Simulation summary

With r2SCAN, we obtain for Sr substituting for K in KNa2CrO4 (I-42m) (1 in 4) a mean density of states in a window of roughly ±0.4 eV centred on E_F of 0.240 states/eV per atom, a spin polarization near the Fermi level of 100 %, a total spin moment m_s of the cell of 5 μ_B and a largest local magnetic moment (spin contribution) of 1.048 μ_B.
With r2SCAN, we obtain for a neutral Ti self-interstitial in Ti4P3 (I-43d) (28-site supercell) a mean density of states in a window of roughly ±0.4 eV centred on E_F of 0.621 states/eV per atom.
With LDA, we obtain for Sn substituting for Al (3-fold site) in BaSr4InAl5 (P-6m2) (1 in 20) a mean density of states in a window of roughly ±0.4 eV centred on E_F of 0.590 states/eV per atom.
Calculations on Hf substituting for Ru in CsCl-type VRu (25% Hf substitution) with HSE06 yield a mean density of states in a window of roughly ±0.4 eV centred on E_F of 0.477 states/eV per atom.
With PBEsol, we obtain for FeCoNi10 (C2/m) (remark: doubtful: two programs disagree under PBEsol) a mean density of states in a window of roughly ±0.4 eV centred on E_F of 1.209 states/eV per atom, a spin polarization near the Fermi level of -63.68 %, a largest local magnetic moment (spin contribution) of 2.758 μ_B and an enthalpy of mixing ΔH_mix from the Cmmm end members CoNi5 and FeNi5 of 1.241 meV atom⁻¹.
With HSE06, we obtain for LaNi3GaB (P-31m) a mean density of states in a window of roughly ±0.4 eV centred on E_F of 0.485 states/eV per atom.
Calculations on Bi substituting for Sn in AgCu2SnSe4 (I-42m) (sublattice concentration 1/4) with PBEsol yield a mean density of states in a window of roughly ±0.4 eV centred on E_F of 0.480 states/eV per atom.
Calculations on C11b Cr2Al (I4/mmm) with HSEsol yield a mean density of states in a window of roughly ±0.4 eV centred on E_F of 0.466 states/eV per atom.
Calculations on Au4Ag5InSn2 (P3m1) with r2SCAN+rVV10 yield a mean density of states in a window of roughly ±0.4 eV centred on E_F of 0.288 states/eV per atom.
With LDA, we obtain for Si substituting for As in ScPd5As (P4/mmm) (sublattice concentration 1/4) a mean density of states in a window of roughly ±0.4 eV centred on E_F of 0.222 states/eV per atom.
Calculations on a neutral Zn vacancy (site 1 of 2) in Zn3Al (I4/mmm) (32-atom cell) with PBEsol yield a mean density of states in a window of roughly ±0.4 eV centred on E_F of 0.320 states/eV per atom.
With mBEEF, we obtain for a neutral vacant Se site (3-fold site) in Ti2Se3 (P21/m) (30-site supercell) a mean density of states in a window of roughly ±0.4 eV centred on E_F of 0.783 states/eV per atom.
Calculations on YSc3Ni4 (R-3m) with HSE06 yield a mean density of states in a window of roughly ±0.4 eV centred on E_F of 0.505 states/eV per atom.
With HSE06, we obtain for Ta substituting for Nb in TiNb2Sn (P42/mmc) (sublattice concentration 1/16) a mean density of states in a window of roughly ±0.4 eV centred on E_F of 0.873 states/eV per atom.
With LDA, we obtain for Si substituting for In in Ge2BiInTe5 (P3m1) (sublattice concentration 1/4) a mean density of states in a window of roughly ±0.4 eV centred on E_F of 0.272 states/eV per atom.
With HISS, we obtain for RhCoAl2 (Fm-3m) a mean density of states in a window of roughly ±0.4 eV centred on E_F of 0.197 states/eV per atom.
Calculations on C substituting for B in W2NiB2 (Immm) (1 in 14) with SOGGA11 yield a mean density of states in a window of roughly ±0.4 eV centred on E_F of 0.324 states/eV per atom.
Calculations on a neutral Au-on-Sn antisite in Ca3Au9Sn2 (C2/m) (28-site supercell) with r2SCAN yield a mean density of states in a window of roughly ±0.4 eV centred on E_F of 0.333 states/eV per atom.
With HSE06, we obtain for Ga substituting for Hf in hafnium diboride (P-3m1) (sublattice concentration 1/18) (remark: doubtful: the k-mesh, or the interpolation on it, may be too coarse) a mean density of states in a window of roughly ±0.4 eV centred on E_F of 0.069 states/eV per atom.
With rMGGAC, we obtain for a neutral vacant Ba site in BaCaMg (I4mm) (27-site supercell) a mean density of states in a window of roughly ±0.4 eV centred on E_F of 0.986 states/eV per atom.
Calculations on Bi substituting for Al in NiAs-type aluminum phosphide (sublattice concentration 1/24) with PBEsol yield a mean density of states in a window of roughly ±0.4 eV centred on E_F of 0.207 states/eV per atom.
With AM05, we obtain for Bi substituting for Ti (6-fold site) in Ti3AlN2 MAX phase (sublattice concentration 1/24) a mean density of states in a window of roughly ±0.4 eV centred on E_F of 0.489 states/eV per atom.
Calculations on Li substituting for Cu in Ni2CuZn5 (I4/mmm) (sublattice concentration 1/4) with PBEsol yield a mean density of states in a window of roughly ±0.4 eV centred on E_F of 0.393 states/eV per atom.
Calculations on LaPtSiGe (Amm2) with HSE06 yield a mean density of states in a window of roughly ±0.4 eV centred on E_F of 0.296 states/eV per atom, a G_H of 61.56 GPa, a Young's modulus (Voigt–Reuss–Hill average) of 157.5 GPa, a maximum zone-centre vibrational frequency of the computational cell of 346.4 cm^-1, an enthalpy of mixing ΔH_mix from the Cmcm end members LaPtGe2 and LaPtSi2 of 9.339 meV atom⁻¹ and a ν (Hill average) of 0.279.